LiLaTiO4 [P4/nmm]
functional: hybrid DFT (HSE06)
calculated direct band gap: 4.149 eV

ordered Ga0.8Al0.2As [I-4]
functional: M06-2X
calculated direct band gap: 4.367 eV
measured: Ga0.8Al0.2As (alloy, F-43m): band gap = 1.76 eV (film, low temperature, -400 mV bias, photocurrent onset)

SnLiRbCl6 [P312]
functional: OFR2
calculated direct band gap: 3.258 eV

LaLiO2 [P63/mmc]
functional: HISS
calculated direct band gap: 5.430 eV

YCu2ScO4 [P-3m1], same cell size and shape as ScCu2InO4
functional: r2SCAN+D3(BJ)-ATM
calculated direct band gap: 2.659 eV

TiGeO4 [Cmmm]
functional: TPSSh
calculated direct band gap: 2.281 eV

SO2 [P2_12_12_1], 2 GPa
functional: vdW-DF-C09
calculated direct band gap: 2.281 eV

Al4P2AsSb [Amm2], +1.5% isotropic strain within the (001) plane
functional: DFT (LDA)
calculated direct band gap: 0.617 eV